{"formula": "ordered Cs0.5K0.5HfTe2", "sg": "Pm", "xc": "PET-OMat-S (machine-learned potential)", "energy of mixing from KHfTe2 and CsHfTe2 in the R3m structure [meV/atom]": 8.713}